Calculated properties

Cd2P3I (C2/c) was studied in r2SCAN shifted to the HSE06 gap, where its n(0) equals 2.96, its ε_inf equals 8.77, its n at 589 nm equals 3.40, its long-wavelength birefringence equals 0.047, its 589 nm birefringence equals 0.092 and its direct absorption onset at α = 1 μm⁻¹ equals 2.35 eV. Within r2SCAN+U+rVV10 shifted to the HSE06 gap, PbVI4 (C2/m) is found to have a n(0) of 2.32, an ε_inf of 5.40, a n at 589 nm of 2.47, a long-wavelength birefringence of 0.150, a 589 nm birefringence of 0.188 and a νd of 12. Within r2SCAN+rVV10 shifted to the HSE06 gap, Sr3In2As4 (C2/m) is found to have a n(0) of 3.09, an ε_inf of 9.56, a n at 589 nm of 3.59, a long-wavelength birefringence of 0.245, a 589 nm birefringence of 0.530 and a direct absorption onset at α = 1 μm⁻¹ of 1.02 eV. C4H8Li2N8O10 (P-1) was studied in r2SCAN+rVV10 shifted to the HSE06 gap, where its n(0) equals 1.78, its ε_inf equals 3.18, its n at 589 nm equals 1.84, its long-wavelength birefringence equals 0.531, its 589 nm birefringence equals 0.615 and its νd equals 16. Within r2SCAN+rVV10 shifted to the HSE06 gap, Ag2BeSnSe4 (I-42m) is found to have a n(0) of 2.90, an ε_inf of 8.42, a n at 589 nm of 2.65, a long-wavelength birefringence of 0.099, a 589 nm birefringence of 0.736 and a direct absorption onset at α = 1 μm⁻¹ of 0.73 eV. Within r2SCAN shifted to the HSE06 gap, MgCd(AsO4)F (C2/c) is found to have a n(0) of 1.75, an ε_inf of 3.07, a n at 589 nm of 1.78, a long-wavelength birefringence of 0.029, a 589 nm birefringence of 0.030 and a νd of 46. KNaHfCl6 (P-31c) was studied in r2SCAN+rVV10 shifted to the HSE06 gap, where its n(0) equals 1.68, its ε_inf equals 2.83, its n at 589 nm equals 1.71, its long-wavelength birefringence equals 0.003, its 589 nm birefringence equals 0.002 and its νd equals 34. Within r2SCAN+rVV10 shifted to the HSE06 gap, CsUH2Cl8 (P-1) is found to have a n(0) of 1.72, an ε_inf of 2.97, a n at 589 nm of 1.75, a long-wavelength birefringence of 0.051, a 589 nm birefringence of 0.054 and a νd of 33. Within r2SCAN+rVV10 shifted to the HSE06 gap, C6H14N4S2 (P-1) is found to have a n(0) of 1.72, an ε_inf of 2.95, a n at 589 nm of 1.75, a long-wavelength birefringence of 0.205, a 589 nm birefringence of 0.229 and a νd of 31. Within r2SCAN+rVV10 shifted to the HSE06 gap, C18H16O3 (P-1) is found to have a n(0) of 1.77, an ε_inf of 3.14, a n at 589 nm of 1.82, a long-wavelength birefringence of 0.286, a 589 nm birefringence of 0.326 and a νd of 22. Within r2SCAN+rVV10 shifted to the HSE06 gap, ZrI2 (P-1) is found to have a n(0) of 2.89, an ε_inf of 8.36, a n at 589 nm of 2.95, a long-wavelength birefringence of 0.236, a 589 nm birefringence of 0.724 and a direct absorption onset at α = 1 μm⁻¹ of 1.09 eV. Within r2SCAN shifted to the HSE06 gap, α-OsP4 is found to have a n(0) of 3.69, an ε_inf of 13.6, a n at 589 nm of 4.22, a long-wavelength birefringence of 0.130, a 589 nm birefringence of 0.307 and a direct absorption onset at α = 1 μm⁻¹ of 1.83 eV. Within r2SCAN shifted to the HSE06 gap+SOC, SrPb2GeTe4 (P2/m) is found to have a n(0) of 4.59, an ε_inf of 21.0, a n at 589 nm of 4.52, a long-wavelength birefringence of 0.121, a 589 nm birefringence of 0.468 and a direct absorption onset at α = 1 μm⁻¹ of 0.60 eV. SrMg2MoN4 (Pmn21) was studied in r2SCAN shifted to the HSE06 gap, where its n(0) equals 2.29, its ε_inf equals 5.23, its n at 589 nm equals 2.39, its long-wavelength birefringence equals 0.014, its 589 nm birefringence equals 0.014 and its νd equals 17. C2H2Cs2N10 (P2_12_12_1) was studied in r2SCAN+rVV10 shifted to the HSE06 gap, where its n(0) equals 1.71, its ε_inf equals 2.92, its n at 589 nm equals 1.73, its long-wavelength birefringence equals 0.086, its 589 nm birefringence equals 0.093 and its νd equals 43. Within r2SCAN shifted to the HSE06 gap, TlCuPO4 (C2/c) is found to have a n(0) of 1.88, an ε_inf of 3.52, a n at 589 nm of 1.93, a long-wavelength birefringence of 0.125, a 589 nm birefringence of 0.150 and a νd of 19.